Simulation summary

H_i defect in amorphous In-Ga-Zn oxide, cation ratio In:Ga:Zn = 2:1:3, 162-atom cell, configuration 4 by HISS + transition-state theory with r2SCAN prefactors (remark: a learned potential made the glass; the activation energy is too high, to judge by measurements; the highest saddle's energy is only estimated) -> effective activation energy of defect diffusion, charge state +1, 100 to 400 °C 1.38 eV, Arrhenius pre-exponential of the diffusivity as log10(D0 in cm²/s), q = +1, T = 100–400 °C -0.7